Simulation summary

r2SCAN meta-GGA predicts that an O atom (bonded to 1 In and 2 Ga; 3.93 Å from the defect) at interstitial H (charge -1; as a hydroxyl; nearest metals Zn at 2.4 Å, In at 2.7 Å, In at 2.8 Å, Ga at 2.8 Å and Ga at 3.0 Å) in amorphous In-Ga-Zn oxide (In:Ga:Zn = 1:3:2) (remark: such values missed their lab check; a learned potential made the glass; it may ionize in a larger cell; metals trap two of the electrons, and in HSE06 such forms are almost never as stable as charge +1) has a quadrupole coupling C_Q of ¹⁷O of 4.13 MHz and a field-gradient asymmetry η of 0.33.
r²SCAN-D4/SMD//B3LYP-D4 with no outer waters predicts that the aqueous conversion of [B(C4H4O6)(OH)2]⁻ (tetrahedral, singlet, ligand bound by 1 alcohol O and 1 carboxyl O, protonated at alcohol O and carboxyl O) to [B(C4H3O6)(OH)]⁻ (trigonal planar, singlet, ligand bound by 2 alcohol O, protonated at carboxyl O) (balanced by liquid water; ligand, in any protonation state: L-tartrate) (remark: not checked against measurements) has a standard Gibbs energy change at 25 °C of -2.3 kJ/mol.
scalar-relativistic r²SCAN predicts that an isolated pair of neutral Co and La atoms (lowest electronic state found, spin-unrestricted) has a net number of unpaired spins (1.8 Å apart) of 0.00 and a net number of unpaired spins (2 Å apart) of 0.00.
r2SCAN meta-GGA gives Hg on Hf's site in monoclinic HfO2 (P21/c) (net spin 1 μB at charge -3 and 0 μB at charge -4, in a metastable form at charge -4) (remark: one charge is never the lowest (negative U); one vibration describes it poorly; from an extrapolated curve; such values missed their lab check) a Huang Rhys factor (charge -4, from the geometry of charge -3) of 74.
RPBE//rev-vdW-DF2 predicts that the surface reaction CH3CH2C(O)CHCHCCHCH(ads) + O(ads) → CH3CH2C(O)CCHCCHCH(ads) + OH(ads) on Mo(110) (remark: not checked against measurements) has a reaction energy (each species adsorbed separately) of 0.59 eV.
rev-vdW-DF2 gives SiClN(CH3)2* dissociation to SiN(CH3)2* + Cl* over the Ru/Si-terminated CsCl-type RuSi(110) slab (remark: not checked against measurements) a reaction energy (each species adsorbed separately) of 0.56 eV.
scalar-relativistic r²SCAN gives the Cr–Mo pair (neutral atoms, isolated) (interaction energy as a fraction of the bare internuclear repulsion, lowest state identified) (remark: not checked against measurements) a screening function (1.2 Å apart) of 0.00247, a screening function (1.3 Å apart) of 0.00139, a screening function (1.4 Å apart) of 0.000696, a screening function (1.5 Å apart) of 0.000282, a screening function (1.6 Å apart) of 5.65e-05 and a screening function (1.8 Å apart) of -0.000130.
ωB97M-V/SMD//B3LYP-D4 gives the first intermediate in the aqueous cleavage of the Si-H bond of Si(OSiH3)3-H (a cluster model of silicon's native oxide) by H2F3⁻ (3 further explicit waters, etchant at 1 mol/L, associative path; at this point: adduct) a Si-H Wiberg bond order (bond to the leaving group) of 0.82, an intrinsic atomic orbital charge on the central Si of 1.64 e, an intrinsic atomic orbital charge on the leaving H of -0.22 e and a Si-F Wiberg bond order (new bond) of 0.43.
scalar-relativistic Hartree-Fock predicts that an isolated pair of neutral F and In atoms (lowest electronic state found, relative to the separate atoms) (remark: not checked against measurements) has an interaction energy (0.2 Å apart) of 8205.8 eV, an interaction energy (0.25 Å apart) of 5055.3 eV, an interaction energy (0.3 Å apart) of 3312.9 eV, an interaction energy (0.35 Å apart) of 2297.1 eV, an interaction energy (0.4 Å apart) of 1656.3 eV and an interaction energy (0.45 Å apart) of 1209.4 eV.
r²SCAN+rVV10 gives the etch step (*Si)SiF3 + HF(g) + H2O(g) → *SiH + H2O(g) + SiF4(g) (HF breaking the last Si-Si back bond, with H2O as the proton's relay; once the site has reacted with 2 HF) on (100)-oriented Si0.5Ge0.5 with a 2×1 surface whose dimer atoms each carry one H (initial-state bond distances at the Si site: 1.58, 1.59 and 1.59 Å to F, 2.33 Å to another Si, with the 2.33 Å bond breaking, surface cell of 1.22 nm²) (remark: this method missed its lab check on barriers; a higher saddle may lie on the way; may include the relief of strain in an etched pit; one random arrangement of the alloy; the saddle covers only a later part of the step; the saddle covers only part of the step) a reverse barrier (from the adsorbed products) of 2.59 eV.
TASK gives a stack of Al2O3 on Ga-terminated GaSb(001) (interface 1, the upper cation-terminated (001) face of GaSb against Al2O3) (remark: one small model of the interface; the same calculation in HSE06 missed its lab check) a valence band offset (VBM of GaSb less that of amorphous Al2O3) of 2.67 eV and a conduction band offset (CBM of amorphous Al2O3 less that of GaSb) of 2.79 eV.
r²SCAN+rVV10//rev-vdW-DF2 predicts that AlHBr2* on W(110) (remark: the same calculation in rev-vdW-DF2 missed its lab check on binding energies; some starts fell apart, so it may be short-lived) has a harmonic free energy of adsorption at 10 Pa (200 °C) of -2.05 eV, a harmonic free energy of adsorption at 10 Pa (300 °C) of -1.78 eV and a harmonic free energy of adsorption at 10 Pa (400 °C) of -1.52 eV.
PBEsol + Landauer transport predicts that the bcc Mo(110) / 6 atomic planes of O-terminated monoclinic MoO2(010) / bcc Mo(110) junction (layers given from bottom to top, coincidence supercell of 12:3:12 surface cells, strain ≤ 2.8%, close-packed directions rotated by 12° then 12° from one crystal to the next) (remark: the same calculation in r2SCAN missed its lab check on sharp joins of pure metals; an idealized interface; a layer is distorted or partly rebuilt; a lower structure may exist) has a specific resistance of 2.90 fΩ m², a mean electron reflection probability of 77.9 % and a Landauer conductance per area of 0.2685 ×10¹⁵ S/m².
transition-state theory on ωB97M-V//r²SCAN+rVV10 with a CCSD(T) cluster correction gives the reaction SiH2Cl2(g) + H* → SiH2Cl* + HCl(g) (exchange with a surface group; the two bonds swap partners) at a surface Si atom at a step's edge on H-terminated 4H-SiC(000-1) with bilayer steps (A = 2.62 nm² per surface cell) (remark: not checked against measurements; a higher saddle may lie on the way) a log10 of the rate of crossing the barrier in s⁻¹ (from the gas at 1 Torr, per free site, 1100 °C) of -6.5, a log10 of the rate of crossing the barrier in s⁻¹ (from the gas at 1 Torr, per free site, 1350 °C) of -5.0, a log10 of the rate of crossing the barrier in s⁻¹ (from the gas at 1 Torr, per free site, 1600 °C) of -3.9, a log10 of the rate constant of crossing the barrier in s⁻¹ (from the adsorbed state, 1100 °C) of 2.2 and a log10 of the rate constant of crossing the barrier in s⁻¹ (from the adsorbed state, 1350 °C) of 3.8.
PBEsol + Boltzmann transport with a constant mean free path predicts that C15 LaRh2 (relaxed using the r2SCAN functional) (remark: not checked against measurements) has a transverse orbital magnetoresistance Δρ/ρ (averaged over three axes, with field times mean free path at 100 T nm) of 1.9 %, a transverse orbital magnetoresistance Δρ/ρ (averaged over three axes, with field times mean free path at 1000 T nm) of 52 %, a longitudinal orbital magnetoresistance Δρ/ρ (averaged over three axes, with field times mean free path at 100 T nm) of 0.58 % and a longitudinal orbital magnetoresistance Δρ/ρ (averaged over three axes, with field times mean free path at 1000 T nm) of 9.3 %.
harmonic transition-state theory on optB88-vdW//rev-vdW-DF2 predicts that the reaction Ru(EtCp)2* → Ru(EtCp)* + (EtCp)* on Ru(0001) precovered with 10.1 H per nm² (1.59 nm² cell) (remark: the same calculation in rev-vdW-DF2 missed its lab check on clean surfaces' barriers; the search may have missed a lower arrangement of the layer; DFT didn't follow the whole path; may be too fast, as any rise to the separated fragments isn't counted) has a log10 of the forward rate constant in s⁻¹ (200 °C) of -2.2, a log10 of the forward rate constant in s⁻¹ (300 °C) of 0.5 and a log10 of the forward rate constant in s⁻¹ (400 °C) of 2.4.
rev-vdW-DF2 gives the reaction MoOI4* → MoOI3* + I* on Si-terminated tetragonal MoSi2(112) (remark: this method missed its lab check; the surface itself rearranges) an activation barrier from the adsorbed reactant of 0.15 eV.
HSE06 on r²SCAN+rVV10 geometries gives a vacuum-separated Hf0.5Zr0.5O2 (101) slab containing 8 cation planes and constructed from the non-centrosymmetric orthorhombic structure (space group Pca2_1) (polar axis c, Hf and Zr in alternate planes, at +3% biaxial strain, with 1 × (OH⁻ added on the positive face and H⁺ added on the negative face) per 39 Å² cell) (remark: not checked against measurements; sensitive to the arrangement of H; the k-mesh can miss a band edge) an electron affinity (from the bulk band edge, polarization's positive face) of 2.74 eV and an electron affinity (from the bulk band edge, polarization's negative face) of 0.86 eV.
RPBE gives Al2O3 (R-3c) (corundum-type structure, in tension along [2-1-13], other stresses relaxed) (remark: the same calculation in r2SCAN missed its lab check) an ideal tensile strength (first peak of the true stress) of 20.3 GPa.
PBE0-D3(BJ)//ωB97X-D3(BJ) predicts that the gas-phase silylation Ti(N(CH3)2)2Cl2 + SiH4 → Ti(N(CH3)2)2(SiH3)Cl + HCl (remark: not checked against measurements) has an activation enthalpy at 298 K (from separated reactants, singlet path) of 170.0 kJ/mol.
LAK on r²SCAN geometries gives an O atom (bonded to 1 In and 2 Ga; 2.85 Å from the defect) at an O vacancy (charge 0; the missing O was bonded to 1 In and 2 Ga; nearest metals Ga at 1.4 Å, Ga at 1.5 Å, In at 2.3 Å, In at 3.3 Å and In at 3.7 Å) in a-InGaZnO4 obtained at a quenching rate of 270 K ps⁻¹ (remark: such values missed their lab check; a learned potential made the glass; includes a lasting rearrangement of the glass) a quadrupole coupling C_Q of ¹⁷O of 4.37 MHz.
PBEsol ΔSCF on r²SCAN+rVV10 geometries predicts that an O atom (bonded to 2 Si of the surface) of reacted N2O (split into N2 (with no bond to the surface) and O (on Si)) on Si(100)-(2×1), with one Cl on each dimer atom (coverage 0.85 per nm²) (remark: not checked against measurements; other products may be lower) has a core-level O 1s binding-energy shift (relative to O bonded to N in gaseous N2O) of -4.79 eV.
DD-r²SCAN predicts that Co_Ge in Ge-I (total spin moment of 2 μB in the -1 charge state and 3 μB in the -2 charge state) (remark: depends on the cell's size; this level is far from its measurements; from an extrapolated curve; such barriers missed their lab check, and real ones can be far lower) has a classical capture barrier from the configuration-coordinate curves (hole capture at charge -2) of 1.04 eV.
LAK on r²SCAN geometries predicts that As-site-doped GaAs (F-43m) with 8.1×10²⁰ C atoms per cm³ (3.7% of that sublattice) (periodically doped with neutral impurities, r2SCAN cell parameters from before doping, excluding SOC) (remark: not checked against measurements) has a band velocity relative to the undoped band's (corrected for the array's band folding, at the Fermi surface) of 0.97, a spectral weight kept by the unfolded band (at the Fermi surface) of 97 %, a share of the band on C (at the Fermi surface) of 1.8 % and a share of the band on the replaced atom before doping (at the Fermi surface) of 2.6 %.
r²SCAN+rVV10 predicts that the reaction Ga* + Al(CH3)3(g) → [1 Al in Ga's place]* + Ga(CH3)3(g) at a top Ga atom (originally bonded to 3 O) on β-Ga2O3 (010), clean surface (surface area of 1.37 nm² per cell) (remark: not checked against measurements; the surface is metastable, as it has a lower form) has a reaction energy of the conversion of -2.27 eV.
PBE0-D3(BJ)//ωB97X-D3(BJ) predicts that the pre-reaction complex of the gas-phase protolysis NbBr5 + N2H4 → Nb(NH2NH)Br4 + HBr (total electron spin 0) (remark: not checked against measurements) has an enthalpy at 298 K relative to the separated reactants of -114.1 kJ/mol.
LAK on r²SCAN geometries gives an O atom (bonded to 1 In and 2 Ga at 1.83 to 2.13 Å) in a-In-Ga-O (cation ratio In:Ga = 2:1) (pristine structure from quench run 1) (remark: such values missed their lab check; a learned potential made the glass) a quadrupole coupling C_Q of ¹⁷O of 5.38 MHz.
HSE06 hybrid DFT gives an O vacancy near the interface of Al2O3 on cation-terminated In0.5Ga0.5As(001) (0.0 Å into the amorphous Al2O3 from interface 2, the lower cation-terminated (001) face of In0.5Ga0.5As against Al2O3, at a site bonded to 1 Al + 1 Ga + 1 In, Fermi level at the VBM of In0.5Ga0.5As, against O2 molecules) (remark: one site in one model; a lower structure may be missing; not checked against measurements) a formation energy (charge +2) of 1.14 eV.
r²SCAN+rVV10 gives TaCl5 adsorbed on a free monolayer of MoS2, with one top S in 16 missing (coverage 0.72 per nm², intact) (remark: not checked against measurements) an adsorption energy (negative if bound) of -0.57 eV.
r²SCAN+rVV10 predicts that TiO2:Si (rutile, 1 Si_Ti in 16 f.u.) (stress-free, space group Fmmm) (remark: not checked against measurements) has a share of O in the valence band edge of 0.97 and a share of Ti in the conduction band edge of 0.95.
HSE06 hybrid DFT predicts that C_Si in beta-Si3N4 (charge +1, spin 1/2, about Cs symmetry, nucleus: N with 3 Si at 1.73 to 1.75 Å, 2.77 Å from the atom with the most spin, mean of 2 alike) has a net p spin on the atom (in its PAW sphere) of 0.049 electrons.
binary-encounter-Bethe (BEB) theory on Hartree-Fock orbitals with an ωB97M-V threshold gives gaseous MoF3Cl3 (name: trichlorotrifluoromolybdenum) (remark: not checked against measurements; Hartree-Fock's electronic state may differ from DFT's) a peak total electron-impact ionization cross section of 14.1 Å² and an electron energy at the peak of the ionization cross section of 90 eV.